Calculations on chalcopyrite BeSiAs2 in I-42d with DFT (r2SCAN) yield a root-mean-square displacement of Be along one axis at 298 K of 0.091 Å, a root-mean-square displacement of Si along one axis at 298 K of 0.076 Å and a root-mean-square displacement of As along one axis at 298 K of 0.075 Å. Calculations on MnZrB2O6 in R-3 with r2SCAN+U yield a root-mean-square displacement of Mn along one axis at 298 K of 0.079 Å, a root-mean-square displacement of Zr along one axis at 298 K of 0.065 Å, a root-mean-square displacement of B along one axis at 298 K of 0.072 Å and a root-mean-square displacement of O along one axis at 298 K of 0.081 Å. Calculations on shandite Sn2Co3S2 with DFT (r2SCAN) yield a root-mean-square displacement of Co along one axis at 298 K of 0.077 Å, a root-mean-square displacement of Sn along one axis at 298 K of 0.082 Å and a root-mean-square displacement of S along one axis at 298 K of 0.071 Å. With r2SCAN+U, we obtain for TiFe2Ba3O9 in P63mc a root-mean-square displacement of Ba along one axis at 298 K of 0.075 Å, a root-mean-square displacement of Fe along one axis at 298 K of 0.064 Å, a root-mean-square displacement of Ti along one axis at 298 K of 0.061 Å and a root-mean-square displacement of O along one axis at 298 K of 0.081 Å. With r2SCAN+U, we obtain for TaFeNi2O6 in R3 a root-mean-square displacement of Ni along one axis at 298 K of 0.066 Å, a root-mean-square displacement of Fe along one axis at 298 K of 0.064 Å, a root-mean-square displacement of Ta along one axis at 298 K of 0.056 Å and a root-mean-square displacement of O along one axis at 298 K of 0.071 Å. Calculations on BiZn2O6P in Pnma with DFT (r2SCAN) yield a root-mean-square displacement of Bi along one axis at 298 K of 0.080 Å, a root-mean-square displacement of Zn along one axis at 298 K of 0.085 Å, a root-mean-square displacement of P along one axis at 298 K of 0.072 Å and a root-mean-square displacement of O along one axis at 298 K of 0.101 Å. Calculations on Hf5ScN6 in C2/m with DFT (r2SCAN) yield a root-mean-square displacement of Sc along one axis at 298 K of 0.057 Å, a root-mean-square displacement of Hf along one axis at 298 K of 0.052 Å and a root-mean-square displacement of N along one axis at 298 K of 0.060 Å. With DFT (r2SCAN), we obtain for ScGeSbO6 in P42nm a root-mean-square displacement of Sc along one axis at 298 K of 0.062 Å, a root-mean-square displacement of Ge along one axis at 298 K of 0.054 Å, a root-mean-square displacement of Sb along one axis at 298 K of 0.050 Å and a root-mean-square displacement of O along one axis at 298 K of 0.070 Å. Calculations on NaLiBeF4 in Pnma with DFT (r2SCAN) yield a root-mean-square displacement of Na along one axis at 298 K of 0.114 Å, a root-mean-square displacement of Li along one axis at 298 K of 0.143 Å, a root-mean-square displacement of Be along one axis at 298 K of 0.102 Å and a root-mean-square displacement of F along one axis at 298 K of 0.115 Å. Calculations on ZnMnCr2O6 in R3 with r2SCAN+U yield a root-mean-square displacement of Zn along one axis at 298 K of 0.074 Å, a root-mean-square displacement of Mn along one axis at 298 K of 0.052 Å, a root-mean-square displacement of Cr along one axis at 298 K of 0.053 Å and a root-mean-square displacement of O along one axis at 298 K of 0.066 Å. Calculations on Ba3Mn2HfO9 in P63/mmc with r2SCAN+U yield a root-mean-square displacement of Ba along one axis at 298 K of 0.076 Å, a root-mean-square displacement of Mn along one axis at 298 K of 0.053 Å, a root-mean-square displacement of Hf along one axis at 298 K of 0.053 Å and a root-mean-square displacement of O along one axis at 298 K of 0.077 Å. With r2SCAN+rVV10, we obtain for Mo2SeS3 in P3m1 a root-mean-square displacement of Mo along one axis at 298 K of 0.065 Å, a root-mean-square displacement of Se along one axis at 298 K of 0.073 Å and a root-mean-square displacement of S along one axis at 298 K of 0.075 Å. Calculations on tsumoite (BiTe) with r2SCAN+rVV10 yield a root-mean-square displacement of Bi along one axis at 298 K of 0.122 Å and a root-mean-square displacement of Te along one axis at 298 K of 0.108 Å. Calculations on Li2FeBr4 in Cmmm with r2SCAN+U yield a root-mean-square displacement of Li along one axis at 298 K of 0.192 Å, a root-mean-square displacement of Fe along one axis at 298 K of 0.126 Å and a root-mean-square displacement of Br along one axis at 298 K of 0.128 Å. With r2SCAN+U, we obtain for CoAs2O4 in P42/m a root-mean-square displacement of Co along one axis at 298 K of 0.085 Å, a root-mean-square displacement of As along one axis at 298 K of 0.091 Å and a root-mean-square displacement of O along one axis at 298 K of 0.106 Å. With DFT (r2SCAN), we obtain for Cu2NaO2 in Pnma a root-mean-square displacement of Na along one axis at 298 K of 0.101 Å, a root-mean-square displacement of Cu along one axis at 298 K of 0.093 Å and a root-mean-square displacement of O along one axis at 298 K of 0.089 Å.